{"formula": "Ti2MoC2", "sg": "P-6m2", "xc": "DFT (LDA)", "remark": "doubtful: it includes the strain energy of another functional's geometry", "enthalpy of formation [eV atom⁻¹]": -0.6}
{"formula": "Y4RuNi3", "sg": "I4/mmm", "case": "I4/mmm atomic arrangement with 50% mixed pairs", "xc": "WC", "remark": "doubtful: it includes the strain energy of another functional's geometry", "enthalpy of formation [eV atom⁻¹]": -0.3}
{"formula": "Bi2S2Te", "sg": "I4/mmm", "xc": "RPA@r²SCAN", "enthalpy of formation [eV atom⁻¹]": -0.2}
{"formula": "Cs2KAg3O6", "sg": "C2/m", "xc": "BLYP+D3", "remark": "doubtful: it includes the strain energy of another functional's geometry", "enthalpy of formation [eV atom⁻¹]": -0.8}
{"formula": "Li4HF3", "sg": "Pm-3m", "xc": "DFT (LDA)", "remark": "doubtful: it includes the strain energy of another functional's geometry", "enthalpy of formation [eV atom⁻¹]": -2.5}
{"formula": "Cd2Gd", "sg": "Fd-3m", "xc": "SevenNet-0 (machine-learned potential)", "enthalpy of formation [eV atom⁻¹]": -0.3}
{"formula": "Sr3Ag2Zn2Sb4", "sg": "P-3m1", "xc": "hybrid DFT (HSE06)", "remark": "doubtful: it includes the strain energy of another functional's geometry", "enthalpy of formation [eV atom⁻¹]": -0.7}
{"formula": "Sc4Ti2N", "sg": "I4/mmm", "xc": "PET-OMat-S (machine-learned potential)", "enthalpy of formation [eV atom⁻¹]": -0.2}
{"formula": "Ta2Ni3PdAu2", "sg": "Ibam", "case": "Ibam order with 50% unlike pairs", "xc": "DFT-PBEsol", "enthalpy of formation [eV atom⁻¹]": -0.2}
{"formula": "Y2Hf2Rh3", "sg": "R-3m", "xc": "DFT-PBEsol", "enthalpy of formation [eV atom⁻¹]": -0.8}
{"formula": "Ni2Ge3Si", "sg": "Aem2", "xc": "DFT (LDA)", "remark": "doubtful: it includes the strain energy of another functional's geometry", "enthalpy of formation [eV atom⁻¹]": -0.3}
{"formula": "ScTiO3", "sg": "Pmn2_1", "xc": "hybrid DFT (HSE06)", "enthalpy of formation [eV atom⁻¹]": -3.3}
{"formula": "ordered RuSi0.75Ge0.25", "sg": "R3", "xc": "MACE-MPA-0 (machine-learned potential)", "enthalpy of formation [eV atom⁻¹]": -0.6}
{"formula": "MgGeIn2Sb2O8", "sg": "Cm", "xc": "DFT (r2SCAN)", "enthalpy of formation [eV atom⁻¹]": -1.6}
{"formula": "Cu2CoSiTe4", "sg": "I-42m", "xc": "DFT-PBEsol", "remark": "not the ground state", "enthalpy of formation [eV atom⁻¹]": 0.0}
{"formula": "Ag3AuO6", "sg": "P1", "xc": "vdW-DF2", "enthalpy of formation [eV atom⁻¹]": -0.3}